crystal, space group, functional, remark, bulk modulus B [GPa], expt.
intermetallic Ti2Pt3, C2/m, EAM (force field), -, 192, -
TaAgPtZn, I-4m2, PET-OMat-S (machine-learned potential), -, 169, -
intermetallic CuInSn, F-43m, PBEsol, -, 73, -
titanium indium tin carbide Ti4InSnC2, P-6m2, PBEsol, -, 144, -
intermetallic V2Pd, Fmmm, PBEsol, -, 213, -
hafnium niobium nitride HfNb3N4, Pmm2, MACE-MPA-0 (machine-learned potential), -, 339, -
Zn2SiGeSb4, I-4, PBEsol, -, 55, -
HgGa2PbBr4, C2/m, PBEsol, -, 22, -
intermetallic MnIrCu2, I4/mmm, SevenNet-0 (machine-learned potential), -, 142, -
intermetallic Sr2PdPtSn6, Amm2, PET-MAD-S 1.6 (machine-learned potential), -, 62, -
barium ruthenium antimonide BaRuSb, P4/nmm, MACE-MPA-0 (machine-learned potential), -, 33, -
indium gallium aluminum phosphide InGa3AlP5, Cm, PBEsol, -, 81, -
Na4Zr2Se3S3, Cm, PBEsol, -, 37, -
MgCd3Te3S, Cm, PET-MAD-S 1.6 (machine-learned potential), -, 42, -
cadmium oxide CdO, Cmc21, r2SCAN, -, 102, "CdO (monteponite, Fm-3m): bulk modulus 148 GPa (isothermal)"
MnAsS4, C2/m, rVV10, -, 42, -
Zr4HfRu, P4/mmm, PBEsol, -, 119, -
SrGeSSe, P4/mmm, PBEsol, -, 57, -
TlSiP, R3m, PET-MAD-S 1.6 (machine-learned potential), -, 64, -
intermetallic MgTi2Cu3, P4/mmm, EAM (force field), doubtful: it relaxed to a cell whose proportions differ from the given one's by over 8%, 93, -
intermetallic RuIr, P4/mmm, PBEsol, -, 370, -
A15 Mo3Sn, -, PBEsol, -, 235, -
Cd2HgZnS4, Pmm2, PET-OMat-S (machine-learned potential), -, 55, -
CaLa2Mg, P4/mmm, PBEsol, -, 27, -
intermetallic SrCa3Cu2, P4mm, PET-MAD-S 1.6 (machine-learned potential), -, 27, -
titanium manganese boride Ti2MnB6, R-3m, HSE06, -, 69, -
beryllium cadmium zinc telluride Be2CdZnTe4, I-4, PET-OMAD-S (machine-learned potential), -, 51, -
intermetallic MgRuGa, I4mm, PBEsol, -, 95, -
ZrCr2Mn, F-43m, BEEF-vdW, -, 188, -
Hg6SeS5, P1, MACE-MPA-0+D3(BJ) (machine-learned potential), -, 26, -
lutetium silver carbide Lu2AgC, R-3m, MACE-MPA-0 (machine-learned potential), -, 76, -
intermetallic AgPt3Cu2Al2, Fmmm, PBEsol, -, 198, -